Computed values

r²SCAN gives amorphous Si–B–Al–O–N (29.9 at.% Si, 6 at.% B, 4 at.% Al, 30.6 at.% O and 29.4 at.% N) (remark: a learned potential made the glass) a dielectric constant κ (static) of 5.98.
r²SCAN gives amorphous Si–B–O–N (28.6 at.% Si, 11.7 at.% B, 29.9 at.% O and 29.9 at.% N) (remark: a learned potential made the glass) a dielectric constant κ (static) of 5.80.
r²SCAN gives amorphous Si–La–O–N (28.5 at.% Si, 9 at.% La, 46.9 at.% O and 15.6 at.% N) (remark: a learned potential made the glass) a dielectric constant κ (static) of 10.9.
r²SCAN gives amorphous Si–B–Y–O–N (20 at.% Si, 9.2 at.% B, 9.2 at.% Y, 49.2 at.% O and 12.3 at.% N) (remark: a learned potential made the glass) a dielectric constant κ (static) of 8.29.
r²SCAN gives amorphous Mg15.4Si12.6B7.7Al4.9O59.4 (remark: a learned potential made the glass) a dielectric constant κ (static) of 6.71.
r²SCAN gives amorphous Sn10.2Ga9.5In9.5Ge7.3O63.5 (remark: a learned potential made the glass) a dielectric constant κ (static) of 13.3.
r²SCAN predicts that amorphous Nb12.9Al12.2La9.8O65.2 (remark: a learned potential made the glass) has a dielectric constant κ (static) of 18.6.
r²SCAN gives amorphous Si24.4P7.7O67.9 (remark: a learned potential made the glass) a dielectric constant κ (static) of 4.17.
r²SCAN predicts that amorphous Al<sub>0.5</sub>Y<sub>0.3</sub>Si<sub>0.2</sub>O<sub>x</sub> (remark: a learned potential made the glass) has a dielectric constant κ (static) of 10.1.
r²SCAN gives amorphous Nb15.4Zr15.4O69.2 (remark: a learned potential made the glass) a dielectric constant κ (static) of 22.4.
r²SCAN gives amorphous Si–B–O–N (27.5 at.% Si, 10.2 at.% B, 46.8 at.% O and 15.6 at.% N) (remark: a learned potential made the glass) a dielectric constant κ (static) of 4.47.
r²SCAN predicts that amorphous Ti62Si24Ta14 oxide (remark: a learned potential made the glass) has a dielectric constant κ (static) of 16.7.
r²SCAN predicts that amorphous Si21.3K12.8Zn8.5O57.4 (remark: a learned potential made the glass) has a dielectric constant κ (static) of 6.12.
r²SCAN gives amorphous Si51Ca30Al19 oxynitride with 40% N (remark: a learned potential made the glass) a dielectric constant κ (static) of 9.80.
r²SCAN gives amorphous Sn27.6In6.9O65.5 (remark: a learned potential made the glass) a dielectric constant κ (static) of 14.3.
r²SCAN gives amorphous GeTeSe (atomic ratio Ge:Te:Se = 5:45:50) (remark: a learned potential made the glass) a dielectric constant κ (static) of 22.2.